DFT results

crystal, system, theory, remark, mean harmonic wavenumber weighted by IR intensity [cm-1]
α-cristobalite SiO2(101) with a single-silanol density of 4.9 nm⁻², "band of the Si-O stretch of OH bonded to Si (mixed with the motion of the slab's own bonds; the higher in wavenumber of 2 such; 2 modes per cell) at the reacting site before the step O-HfCl3* + HCOOH → O-HfCl2(O2CH)* + HCl (earlier: HfCl4 binds at O-H and loses Cl as HCl), in-plane cell area of 1.6 nm²", rev-vdW-DF2, such values missed their lab check in r2SCAN+rVV10, 958